Computed values

With r2SCAN, we obtain for an O atom (bonded to 2 Ga and 1 Zn; 2.83 Å from the defect) at an O vacancy holding one H (charge +1; as H on metal; the missing O was bonded to 1 Ga and 2 Zn; nearest metals Ga at 1.9 Å, Zn at 2.1 Å, Zn at 2.2 Å, Zn at 3.0 Å and Ga at 3.0 Å) in a-InGaZnO<sub>4</sub> at a low density of 5.24 g/cm³ (remark: such values missed their lab check; a learned potential made the glass; includes a lasting rearrangement of the glass) a ¹⁷O quadrupole coupling C_Q (eQV_zz/h) of 5.69 MHz and a η (EFG) of 0.64.